Q: What does r²SCAN+rVV10 give for a configurationally random alloy of V0.5Bi1.5Te3 in R-3m?
A: The formation energy is -0.29 eV per atom.

Task: estimate the HSE result for the complex formed by phosphorus on the silicon site and a silicon vacancy in beta-Si3N4 in P6_3/m (remark: P_Si–v_Si(-5) may not be converged; P_Si–v_Si can rearrange into a lower defect).
Answer: net spin moment (charge -5) 0 μB